1. amorphous In-Zn oxide (In:Zn = 1:3), Zn atom (neighbours O at 2.02, 2.05, 2.06 and 2.24 Å; H at 1.76 Å; nearest metal Zn at 2.76 Å; 1.76 Å from the defect) at interstitial H (charge 0; as H on metal; nearest metals Zn at 1.7 Å, Zn at 1.8 Å, Zn at 2.5 Å, Zn at 2.8 Å and Zn at 2.8 Å): r²SCAN (remark: a learned potential made the glass; the structure isn't a minimum in HSE06; the isotropic part lacks core polarization; this form is never the stable one in HSE06) isotropic ⁶⁷Zn hyperfine coupling -35.8 MHz, principal ⁶⁷Zn hyperfine value (smallest in size) -19.2 MHz, principal ⁶⁷Zn hyperfine value (middle in size) -39.9 MHz, principal ⁶⁷Zn hyperfine value (largest in size) -48.3 MHz